Calculated properties

| Formula | Space group | Theory | Formation enthalpy [eV per atom] |
|---|---|---|---|
| KGa<sub>3</sub>O<sub>5</sub> | R32 | DFT (r2SCAN) | -2.0 |
| EuTe2 | Pnma | DFT-PBE | -1.1 |
| Mo<sub>3</sub>Se<sub>2</sub>I<sub>2</sub> | R3 | DFT (r2SCAN) | -0.5 |
| NbSBr | R3m | optB86b-vdW | -1.1 |
| ScNb3B8 | P6/mmm | DFT (r2SCAN) | -0.9 |
| BaCa<sub>2</sub>Cl<sub>6</sub> | C2/c | r2SCAN+rVV10 | -2.8 |
| skutterudite LaFe<sub>4</sub>As<sub>12</sub> | - | DFT (r2SCAN) | -0.3 |
| K<sub>5</sub>Lu<sub>6</sub>VO<sub>13</sub> | P-6m2 | r2SCAN+U | -3.1 |
| HfOS | P2<sub>1</sub>3 | DFT-PBE | -2.5 |
| Cr<sub>2</sub>Mn<sub>3</sub>Ni<sub>9</sub>P<sub>7</sub> | P-6 | DFT (r2SCAN) | -0.5 |
| Ba<sub>2</sub>Lu<sub>3</sub>F<sub>13</sub> | Cm | DFT-PBE | -3.9 |
| Li<sub>2</sub>MnFeO<sub>4</sub> | C2/c | PBE+U | -2.0 |
| Rb<sub>3</sub>Cu<sub>3</sub>As<sub>2</sub> | R-3m | hybrid DFT (HSE06) | -0.4 |
| Ir<sub>3</sub>Te<sub>4</sub> | R-3m | r2SCAN+rVV10 | -0.1 |
| Ba<sub>2</sub>CoNbO<sub>6</sub> | R-3m | DFT (r2SCAN) | -2.7 |
| CdNiAlO4 | C2/c | r2SCAN+U | -1.9 |
| PbFCl-type SrIF | - | rev-vdW-DF2 | -3.0 |
| BiUTaO6 | P-1 | DFT-PBEsol | -2.5 |
| Zn<sub>3</sub>Ga<sub>2</sub>Te<sub>6</sub> | C2 | DFT (r2SCAN) | -0.5 |
| MgTiCu<sub>2</sub> | Fm-3m | DFT (r2SCAN) | -0.1 |
| double perovskite Ca2FeOsO6 | P21/c | DFT-PBE | -1.9 |
| CaCu4Ga | P-6m2 | DFT (r2SCAN) | -0.2 |
| Co3Si | P63/mmc | DFT (r2SCAN) | -0.1 |
| MgZn2-type KAu<sub>2</sub> | - | DFT-PBE | -0.3 |
| RbMn<sub>3</sub>O<sub>6</sub> | P2/m | DFT (r2SCAN) | -2.0 |
| Li<sub>2</sub>Nd<sub>2</sub>Si<sub>3</sub> | Cmcm | DFT-PBE | -0.6 |
| Cs<sub>13</sub>Fe<sub>2</sub>O<sub>5</sub> | P321 | DFT-PBEsol | -0.8 |
| Sr<sub>2</sub>MnGaO<sub>5</sub> | P4/nmm | r2SCAN+U | -2.6 |
| Au3In2 | P-3m1 | DFT (r2SCAN) | -0.2 |
| CsBiCl<sub>6</sub> | R-3m | r2SCAN+rVV10 | -1.2 |
| CrNb2O6 | Cmc21 | r2SCAN+U | -2.8 |
| LaBr2F | P63/mmc | DFT (r2SCAN) | -3.1 |